Computed values

Ge2TeBr2 (space group R-3m), temperature: 600, doping: 20; scattering in proportion to the density of states in r²SCAN with spin-orbit coupling; thermopower at 600 K for electron doping of 10²⁰ cm⁻³ in the DOS scattering model: -149 uV/K; p-type Seebeck coefficient S (10²⁰ cm⁻³, 600 K, DOS-proportional scattering): 103 uV/K
Ta2Ni3 (space group P4/nmm); r²SCAN+rVV10; D_calc: 13.41 g/cm3; energy above the convex hull of competing phases: 26 meV/atom; atomisation energy per atom: 6.57 eV per atom; electronic DOS g(E_F): 0.43 per eV per atom